First-principles data

Within r²SCAN, Ca8Pd2Pt in Cm is found to have a Pd-site V_zz of -7.84 ×10²¹ V/m², a Pd quadrupolar asymmetry parameter η_Q of 0.42, a magnitude of C_Q(Pd) of 125 MHz and a highest Pd NQR frequency of 36.4 MHz. MoW14Zr in Cmmm was studied in r²SCAN, where its first-neighbor distance r(W–W) equals 2.71 Å, its shortest W–Mo bond length equals 2.76 Å and its shortest Zr–W bond length equals 2.76 Å.